DFT results

Compound  Method  Remark  Result
isolated Al adatom at the A step of stepped Cu(111) (square microfacet)  transition-state theory on r²SCAN+rVV10  this method missed its lab check on barriers; only a scale, as the barrier is under 3 kT  per-path rate constant for adatom hopping on the terrace at 25 °C 5.1e+11 s⁻¹; per-path rate constant for adatom hopping on the terrace at 100 °C 7.2e+11 s⁻¹; per-path rate constant for adatom hopping on the terrace at 250 °C 1.1e+12 s⁻¹; per-path rate constant for adatom hopping on the terrace at 400 °C 1.3e+12 s⁻¹
single Rh adatom at an A-type step on Rh(111) with 50% Cu in the edge row, at every other site  transition-state theory on RPBE with PBEsol's prefactor  the same calculation in r2SCAN+rVV10 missed its lab check on barriers; the added element's arrangement is assumed  per-path rate constant for adatom hopping on the terrace at 25 °C 3.6e+09 s⁻¹; per-path rate constant for adatom hopping on the terrace at 100 °C 1.3e+10 s⁻¹; per-path rate constant for adatom hopping on the terrace at 250 °C 6e+10 s⁻¹